Simulation summary

Formula & Space group & System & Method & Remark & Result \\
\hline
rhombohedral InBP$_{2}$ & R3m & (11$\bar{2}$0) face, 7.3 Å thick film & optB86b-vdW & - & ionisation energy 5.16 eV \\
monoclinic PbZnS$_{2}$ & Cm & (010) face, 5.7 Å thick film & GLLB-SC & doubtful: the cells may differ in a second way, such as a distortion that only some of them made, so their differences needn't come from the stated change & theoretical minimum direct band gap 2.196 eV \\